* Ta₅Ti in P2₁/m, no. 11, Mo_{Ti}, 1/4 substitution: PBEsol N(E) within ~0.4 eV of EF 1.350 states/eV per atom
* GaRhIrTi in I4̄m2, no. 119, neutral V_{Ga}, 32-atom host supercell: HSE06 N(E) within ~0.4 eV of EF 0.270 states/eV per atom
* Nb₂C in Pbcn, no. 60, Ta_{Nb}, 1/16 substitution: r2SCAN lattice parameter a 4.956 angstrom, lattice constant b 6.259 angstrom, unit-cell parameter c 5.425 angstrom, average distance from the dopant site to its 3 nearest neighbors 2.187 angstrom, ΔV/V (per-atom volumes) -0.114 %
* Mg3Ag4Al in I4/mmm, Ca substituting for Mg (14-fold site), 1 in 15: mBEEF (remark: doubtful: it includes the strain energy of another functional's geometry) substitutional energy 0.60 eV
* Bi₂Se₃ in R3̄c, no. 167, neutral Bi_{Se}, 30-atom host supercell, Se-rich regime: LDA (remark: doubtful: it includes the strain energy of another functional's geometry) ΔEf 1.96 eV
* AlInAsSb(112̄0) slab in P3m1, no. 156, d_slab = 4.3 Å: HSE06 VBM depth below vacuum 5.72 eV
* Sr2PtNiO6 in R-3, (11-20) surface, 5.6 Å film: PBEsol (remark: doubtful: the gap is so narrow that the bands may be crossed or inverted) computed lowest direct band-gap energy E_dir 0.158 eV
* GeCr₂VSe₆ in R3, no. 146: PBEsol N(E) within ~0.4 eV of EF 0.461 states/eV per atom, spin polarization around the Fermi energy 68.51 %, maximum site-projected spin moment 2.802 μ_B
* Ti3Pd4In2 in P-3m1, (10-10) surface, 7.7 Å film: r2SCAN computed VBM–CBM gap 0.00 eV
* TaNbN in P-3m1, W substituting for Nb, 1 in 8: LDA (remark: doubtful: it includes the strain energy of another functional's geometry) substitutional energy 1.25 eV
* Mo₇Ti in P4/mmm, no. 123: PBEsol N(E) within ~0.4 eV of EF 0.553 states/eV per atom
* Hf3TiBi2P2 in P3m1: PBEsol N(E) within ~0.4 eV of EF 0.358 states/eV per atom
* Al₅Ag₃(110) slab in P4/mmm, no. 123, d_slab = 10.1 Å: EAM (force field) surface energy γ 0.96 J/m²
* Al₄Co₃FeMn₄ in I4mm, no. 107: PBEsol ΔHf -0.29 eV per atom
* HgMgTe₂ in P4̄m2, no. 115, neutral V_{Mg}, 32-atom cell, μi = μi(pure element): MACE-MPA-0 (machine-learned potential) ΔEf 2.31 eV
* GaBaLiP₂(100) slab in C2/m, no. 12, d_slab = 10.8 Å: r2SCAN+D3(BJ) CBM depth below vacuum 2.51 eV